DD-r2SCANH with spin-orbit coupling predicts that KBaBiTeO₆ [R3] has a calculated band-gap energy of 2.95 eV. HSEsol gives Ir₂SiSb₂Te [P2₁] a calculated band-gap energy of 1.18 eV.